{"formula": "monoclinic Hg₃Cd₂S₂Se₃", "sg": "Cm, monoclinic", "case": "biaxial ε∥ = -1.2%, (100) plane", "xc": "Stillinger-Weber (force field)", "E_strained − E_unstrained [meV per atom]": 2.435, "mean in-plane stress (negative in compression) [GPa]": -1.205}